First-principles data

MACE-MPA-0 (machine-learned potential) predicts that monoclinic Ag₂CdGeS₂Te₂ (space group C2) has a Debye temperature from elastic constants of 165.2 K.
PBEsol gives Ba2N2F (space group C2/c) a Debye temperature from elastic constants of 239.2 K.
PBEsol gives NaLiTe (space group P42/mmc) a Debye temperature from elastic constants of 206.8 K.
PBEsol predicts that tetragonal PtCu₂In (space group P4/mmm) has a Debye temperature from elastic constants of 281.9 K.
r2SCAN gives trigonal SrSc₂HfO₆ (space group P-3m1) a Debye temperature from elastic constants of 433.4 K.
r2SCAN predicts that orthorhombic ordered Hf₀.₂₅Zr₀.₅Ti₀.₂₅O₂ (space group Cmmm) has a Debye temperature from elastic constants of 602.8 K.
PET-OMat-S (machine-learned potential) gives orthorhombic InGa₅PSb₅ (space group Pmm2) a Debye temperature from elastic constants of 244.8 K.
WC predicts that tetragonal CuGa₃P₂Se₂ (space group P-4m2) has a Debye temperature from elastic constants of 332.6 K.
PBEsol gives tetragonal Au₃Zn (space group P4/mmm) a Debye temperature from elastic constants of 154.7 K.
PBEsol predicts that KRbLaSbSe4 (space group P2/m) has a Debye temperature from elastic constants of 215.2 K.
WC gives tetragonal indium phosphate (InPO₄) (space group I-4) a Debye temperature from elastic constants of 176.5 K.
PBEsol predicts that NaGaSe2 (space group R-3m) has a Debye temperature from elastic constants of 281.6 K.